Ru2CoAl3 (Fmmm), Zn substituting for Al (next to 2 Co and 6 Ru), 1 in 12; GGA-PBEsol; mean density of states in a window of roughly ±0.4 eV centred on E_F 0.766 states/eV per atom
Co2Ag2Cu(001) surface (No. 12), film 16.6 angstroms in thickness; GGA-PBEsol; mean density of states in a window of roughly ±0.2 eV centred on E_F 1.133 states/eV per atom; spin polarization near the Fermi level -72.99 %; maximum local spin moment 1.769 μB
Mg3V2O8(0001) surface (No. 166), film 13.7 angstroms in thickness; MS2; electron affinity χ 5.29 eV
CuSbSe (No. 198), Mn replacing Cu, 12.5% Mn substitution; DFT-LDA; mean density of states in a window of roughly ±0.4 eV centred on E_F 0.441 states/eV per atom; spin polarization near the Fermi level -17.41 %; total spin moment per cell 1.953 μB; maximum local spin moment 2.632 μB
AuSb (No. 166); r²SCAN; formation energy -0.02 eV atom⁻¹
Ni7PdCu2Ag2 (No. 1); MACE-MPA-0 (machine-learned potential); bulk modulus B_0 149 GPa
Pt6S7O (No. 155); SevenNet-l3i5 (machine-learned potential); formation energy -0.16 eV atom⁻¹
Pb6S5Te (C2/m); GGA-PBEsol; Voigt–Reuss–Hill shear modulus 29.49 GPa; modulus of elasticity (Hill average) 75.17 GPa; ν (Hill average) 0.275; v_L (polycrystal) 3.475 km s⁻¹; transverse wave speed c_T in a polycrystalline solid 1.937 km s⁻¹
ordered Hf0.4Zr0.6C(100) surface (No. 12), film 4.7 angstroms in thickness; WC; calculated band gap E_g 0.00 eV
ZrInSn2 (No. 123); MACE-MPA-0 (machine-learned potential); bulk modulus B_0 75 GPa
MgNiSi (No. 62), Fe replacing Ni, 1 of 8 replaced; r²SCAN; mean density of states in a window of roughly ±0.4 eV centred on E_F 0.348 states/eV per atom
cubic perovskite BaNbO3 (No. 221), Ge replacing Nb, 7.14% Ge substitution; OFR2; mean density of states in a window of roughly ±0.4 eV centred on E_F 0.247 states/eV per atom